Calculated properties

Calculations on InZrAg [P63/mmc, no. 194] with BLYP yield an average DOS within approximately ±0.2 eV of the Fermi level of 0.842 states/eV per atom.

With AM05, we obtain for WPd4 [R-3m] an average DOS within approximately ±0.2 eV of the Fermi level of 1.216 states/eV per atom.